First-principles data

[PBEsol ΔSCF on r2SCAN+rVV10 geometries] bare TiN(100) surface, surface Ti atom (bonded to 5 N, and to F of the adsorbate; 0.1 Å below the adsorbate-free surface's top heavy atom; one of 2 alike) beside intact adsorbed CF2, adsorbate coverage of 0.86 per nm² (remark: its lab check passed, but had no case like this): Ti 2p3/2 relative binding energy (substrate line set to zero) = 0.03 eV
[PBEsol ΔSCF on r2SCAN+rVV10 geometries] (001)-oriented anatase TiO2 after surface hydroxylation (4.7 × 10¹⁴ terminal OH groups/cm²), Ti atom (in C8H25N4Ti; bonded to 4 N, and to O of the surface) of reacted Ti(NMe2)4 (turned into C8H25N4Ti (with H from the slab, on O)), adsorbate coverage of 0.78 per nm² (remark: not checked against measurements; the real surface's full reconstruction is left out; other products may be lower; less sure for a transition metal in a compound): core-level Ti 2p3/2 binding-energy shift (relative to Ti bonded to 4 N in gaseous Ti(NMe2)4) = 1.15 eV